{"formula": "amorphous InGaZnO4 (cooled at 270 K/ps)", "case": "O atom (bonded to 2 In and 2 Ga; 3.72 Å from the defect) at interstitial H (charge -1; as a hydroxyl; nearest metals Ga at 2.5 Å, Zn at 2.6 Å, Zn at 2.7 Å, In at 2.7 Å and Zn at 2.8 Å)", "xc": "r²SCAN", "remark": "such values missed their lab check; a learned potential made the glass; it may ionize in a larger cell; metals trap two of the electrons, and in HSE06 such forms are almost never as stable as charge +1; includes a lasting rearrangement of the glass", "¹⁷O quadrupolar coupling constant C_Q [MHz]": 4.28, "ηQ": 0.43}